Mo(110)-supported Rh5 cluster, lowest-lying isomer found, unreacted with the support by DFT-PBEsol (remark: the same calculation in r2SCAN+rVV10 missed its lab check) -> binding energy per atom relative to isolated adatoms (positive = bound) 0.21 eV, detachment energy of one atom to an isolated adatom 0.33 eV, formation energy per atom with respect to bulk metal -0.32 eV, energy released per atom on forming the adsorbed cluster from free gas-phase atoms (positive if exothermic) 6.99 eV, energy cost of dividing into two surface-bound clusters with 3 and 2 atoms 0.52 eV